Formula & Space group & System & Method & Remark & Result \\
\hline
Ag$_{2}$Cu$_{3}$ & No. 166 & sheared by +3.38% between the [1$\bar{1}$00] and [0001] axes & r2SCAN meta-GGA & - & density of states within about 0.2 eV of the Fermi level 0.272 states/eV per atom; energy relative to the unstrained cell 1.617 meV/atom; shear stress 1.014 GPa \\
Si$_{2}$C$_{3}$ & No. 160 & pressurized to 1.5 GPa & GFN1-xTB (tight binding) & - & density of states within about 0.2 eV of the Fermi level 0.173 states/eV per atom \\
Ni$_{3}$Fe$_{3}$Sn$_{2}$ & No. 187 & - & DFT (PBEsol) & - & density of states within about 0.2 eV of the Fermi level 0.841 states/eV per atom; spin polarisation near the Fermi level -43.44 %; largest spin moment on one atom 2.197 μB \\
VSnS2Se2 & P3m1 & +1.6% biaxial strain in the (0001) plane, other dimensions held & r2SCAN+D3(BJ) & - & density of states within about 0.2 eV of the Fermi level 0.344 states/eV per atom; spin polarisation near the Fermi level 79.46 %; largest spin moment on one atom 1.434 μB; energy relative to the unstrained cell 4.776 meV/atom; mean in-plane stress, positive in tension 2.179 GPa \\
FeAlNAs & P3m1 & - & DFT (PBE) & not the ground state & density of states within about 0.2 eV of the Fermi level 0.819 states/eV per atom; mean Fermi velocity 2.947 10⁵ m/s; spin polarisation near the Fermi level -47.43 %; largest spin moment on one atom 3.207 μB \\
Ni$_{2}$H & No. 166 & -0.5% strain applied along the [0001] axis & DFT (PBE) & - & density of states within about 0.2 eV of the Fermi level 1.164 states/eV per atom; mean Fermi velocity 2.146 10⁵ m/s; spin polarisation near the Fermi level -53.18 %; largest spin moment on one atom 0.213 μB; energy relative to the unstrained cell 0.147 meV/atom; uniaxial stress, positive in tension -1.206 GPa \\
ZrSnTe$_{4}$ & No. 164 & +0.5% (0001) biaxial strain & r2SCAN+rVV10 & - & density of states within about 0.2 eV of the Fermi level 0.249 states/eV per atom \\
La$_{2}$AuCoSb$_{4}$ & No. 115 & - & WC & - & density of states within about 0.2 eV of the Fermi level 0.593 states/eV per atom; spin polarisation near the Fermi level -41.44 %; largest spin moment on one atom 1.490 μB \\